Computed values

hexagonal Ca2Zn2GeSn (space group P-6m2) was studied in r2SCAN, where its heat of formation equals -0.6 eV per atom.
Within SevenNet-0 (machine-learned potential), Sr3Ca3CoCu2Al3 (space group Cm) is found to have a heat of formation of -0.2 eV per atom.
hexagonal BaAg2 (space group P6/mmm) was studied in MACE-MPA-0 (machine-learned potential), where its heat of formation equals -0.3 eV per atom.
hexagonal TaWSe2Te2 (space group P-6m2) was studied in vdW-DF-cx (remark: doubtful: it includes the strain energy of another functional's geometry), where its heat of formation equals -0.4 eV per atom.
triclinic Be2Al2Si2P5N (space group P1) was studied in PBEsol, where its heat of formation equals -0.4 eV per atom.
Within r2SCAN, orthorhombic Ta2Nb2Mo3Pt (space group Pmmm) is found to have a heat of formation of -0.3 eV per atom.
ScTaO4 (space group Cmc21) was studied in PBEsol, where its heat of formation equals -3.1 eV per atom.
Within HSE06, SrRhSb (space group P63/mmc) (remark: doubtful: it includes the strain energy of another functional's geometry) is found to have a heat of formation of -0.8 eV per atom.